{"formula": "ordered In0.5Al0.5As0.25Sb0.75", "sg": "No. 6", "xc": "B1WC", "calculated widest gap near the Fermi level [eV]": 0.565, "calculated gap between filled and empty levels [eV]": 0.565}
{"formula": "IrRhCoNi (11-20) surface", "sg": "No. 160", "case": "5.3 Å thick layer", "xc": "r2SCAN", "magnetic moment [μB per atom]": 1.16}
{"formula": "Ag3AuSe2 (10-10) surface", "sg": "No. 155", "case": "4.2 Å thick layer", "xc": "PBEsol", "ionization energy [eV]": 5.29}
{"formula": "ordered CaMg0.5Hg1.5O3", "sg": "No. 12", "xc": "PBEsol", "density [g/cm³]": 7.083, "mean distance to the nearest neighbour [Å]": 2.040, "lattice constant a [Å]": 5.958, "lattice constant b [Å]": 10.34, "lattice constant c [Å]": 6.414, "β of the conventional cell [°]": 107.9}
{"formula": "ZrTa4C5", "sg": "No. 139", "case": "Ti-for-Ta substitution (site 2 of 2), sublattice concentration 1/20", "xc": "r2SCAN", "substitution energy [eV]": -0.97}
{"formula": "Au2Zn2In", "sg": "No. 139", "case": "neutral vacant In site, simulation box of 25 atoms", "xc": "r2SCAN", "mean outward shift of the defect site's first shell of neighbours [Å]": 0.108, "largest shift of a host atom [Å]": 0.158}
{"formula": "BaSr2Pd2 (100) surface", "sg": "No. 36", "case": "8.9 Å thick layer", "xc": "PET-MAD-S 1.6 (machine-learned potential)", "surface energy [J/m²]": 0.65}
{"formula": "LaPdAuSn2 (100) surface", "sg": "No. 129", "case": "9.2 Å thick layer", "xc": "HSE12", "work function [eV]": 4.19}
{"formula": "ordered In0.375Ga0.625P0.625As0.375", "sg": "No. 25", "case": "neutral vacant As site (next to 2 Ga and 2 In), vs. pure elements, 32 atoms/cell", "xc": "HSE06", "remark": "doubtful: it includes the strain energy of another functional's geometry", "formation energy [eV]": 2.65}
{"formula": "MgVO3", "sg": "No. 63", "case": "Cd-for-vanadium substitution, sublattice concentration 1/8", "xc": "HSE06", "calculated widest gap near the Fermi level [eV]": 2.544, "calculated gap between filled and empty levels [eV]": 2.544, "net spin moment of the cell [μB]": 5, "largest spin moment on one atom [μB]": 0.799}
{"formula": "ordered In0.8Ga0.2N", "sg": "No. 160", "case": "neutral vacant N site (site 3 of 5), vs. pure elements, 30 atoms/cell", "xc": "r2SCAN+D3(BJ)", "formation energy [eV]": 1.78}
{"formula": "Ta2MoAlN2", "sg": "No. 11", "case": "Ti-for-Ta substitution (site 1 of 2), sublattice concentration 1/8", "xc": "r2SCAN+SOC", "density of states within about 0.4 eV of the Fermi level [states/eV per atom]": 0.343}
{"formula": "ScRh2Si2", "sg": "No. 139", "xc": "BLYP", "remark": "doubtful: it includes the strain energy of another functional's geometry", "formation energy [eV per atom]": -0.86}
{"formula": "SrAg6Sn2", "sg": "P4/mmm", "case": "neutral Sr vacancy, 36-atom cell", "xc": "r2SCAN", "density of states within about 0.4 eV of the Fermi level [states/eV per atom]": 0.315}
{"formula": "ordered GeS0.2Se0.6Te0.2", "sg": "No. 160", "xc": "HSE06", "formation energy [eV per atom]": -0.14}
{"formula": "SrPdZnGe2", "sg": "No. 119", "case": "In-for-Pd substitution, sublattice concentration 1/5", "xc": "WC", "density of states within about 0.4 eV of the Fermi level [states/eV per atom]": 0.292}
{"formula": "HfPtSi", "sg": "No. 62", "case": "Sc-for-Hf substitution, sublattice concentration 1/8", "xc": "HSE06", "calculated gap between filled and empty levels [eV]": 0.000}
{"formula": "In2MnNiO6", "sg": "P21/c", "case": "(010) surface, 8.0 Å film", "xc": "PBEsol+U", "remark": "doubtful: it includes the strain energy of another functional's geometry", "surface energy [J/m²]": 1.63}
{"formula": "La2Ru3CoGa4", "sg": "No. 21", "case": "Cu-for-Ru substitution (site 2 of 3), sublattice concentration 1/9", "xc": "r2SCAN+SOC", "remark": "doubtful: the average over energy may be far from the value at the Fermi level itself, and can even change the other way", "density of states within about 0.4 eV of the Fermi level [states/eV per atom]": 0.537}
{"formula": "YRh4Ge2 (001) surface", "sg": "No. 136", "case": "9.6 Å thick layer", "xc": "optB88-vdW", "work function [eV]": 4.59}
{"formula": "Mg2RhGa", "sg": "P63/mmc", "case": "Al substituting for Ga, 1 in 8", "xc": "HSE06", "remark": "doubtful: it includes the strain energy of another functional's geometry", "substitution energy [eV]": -0.12}
{"formula": "MgZrZn2", "sg": "No. 225", "xc": "PBEsol", "density of states within about 0.2 eV of the Fermi level [states/eV per atom]": 0.318, "mean Fermi velocity [10⁵ m/s]": 5.452}
{"formula": "ordered MoS1.5Se0.5", "sg": "No. 26", "case": "ultrathin sheet, 1 ML", "xc": "HSE06+BSE", "binding energy of the lowest direct exciton [eV]": 0.526, "energy of the lowest bright exciton [eV]": 1.710}
{"formula": "Ga2NAs", "sg": "No. 6", "case": "neutral vacant As site (site 3 of 3), simulation box of 24 atoms", "xc": "BEEF-vdW", "density of states within about 0.4 eV of the Fermi level [states/eV per atom]": 0.147}
{"formula": "HfRuNiSi2", "sg": "No. 119", "xc": "HSE06", "calculated band gap [eV]": 0.00}
{"formula": "YScPd", "sg": "P31m", "xc": "HISS", "density of states within about 0.4 eV of the Fermi level [states/eV per atom]": 0.788}
{"formula": "MgZn2O3", "sg": "C2221", "case": "Al substituting for Mg, 1 in 8", "xc": "LDA", "remark": "doubtful: it includes the strain energy of another functional's geometry", "substitution energy [eV]": -0.95}
{"formula": "Cu2PSe4 (101) surface", "sg": "No. 121", "case": "14.5 Å thick layer", "xc": "PBEsol", "work function [eV]": 5.28}
{"formula": "CaHgI2 (11-20) surface", "sg": "No. 166", "case": "15.4 Å thick layer", "xc": "HSEsol", "calculated smallest direct gap [eV]": 3.950}
{"formula": "Rb5NaO2Te", "sg": "No. 123", "xc": "HSE06", "calculated widest gap near the Fermi level [eV]": 1.621, "calculated gap between filled and empty levels [eV]": 1.621}
{"formula": "Ti2As", "sg": "No. 157", "case": "Hf-for-Ti substitution (11-fold site), sublattice concentration 1/18", "xc": "PET-MAD-S 1.6 (machine-learned potential)", "substitution energy [eV]": -0.01}
{"formula": "HfZr5GaBi2", "sg": "No. 38", "xc": "rev-vdW-DF2", "remark": "doubtful: it includes the strain energy of another functional's geometry", "energy of mixing from Hf6GaBi2 and Zr6GaBi2 in the P-62m structure [meV/atom]": -16.76}